Computed values

When a neutral vacancy on the vanadium sublattice in Hf3VAl2C2 in P3m1 (32-atom cell, from the pure elements) is calculated with PET-OMat-S (machine-learned potential), the formation energy is 3.95 eV.
When a neutral gallium antisite on the platinum site in Pt3GaO8 in R-3m (24-atom cell, from the pure elements) is calculated with HSE06+D3(BJ) (remark: doubtful: it includes the strain energy of another functional's geometry), the formation energy is -2.10 eV.
When a neutral vacancy on the silver sublattice in AgCu7 in P2/m (32-atom cell, Cu-rich) is calculated with r2SCAN, the formation energy is 0.98 eV.
When a neutral hafnium antisite on the magnesium site in MgHfPd2 in P6_3/mmc (32-atom cell, from the pure elements) is calculated with r2SCAN, the formation energy is 0.42 eV.
When a neutral tin antisite on the silicon site in SnGeSi2O8 in P-4 (24-atom cell, from the pure elements) is calculated with SevenNet-l3i5+D3(BJ) (machine-learned potential), the formation energy is 4.68 eV.
We ran optB88-vdW on a neutral nitrogen interstitial in Mg15Si in P-6m2 (48-atom cell, Si-rich) (remark: doubtful: it includes the strain energy of another functional's geometry) and found that its formation energy is -1.81 eV.
We ran HSE06 on a neutral O vacancy (site 7 of 8) in TiGeO4 in Cm (36-atom cell, from the pure elements) (remark: doubtful: it includes the strain energy of another functional's geometry) and found that its formation energy is 3.92 eV.
We ran PBEsol on a neutral zirconium antisite on the copper site in Zr2CuTe4 in Fd-3m (28-atom cell, from the pure elements) and found that its formation energy is 0.99 eV.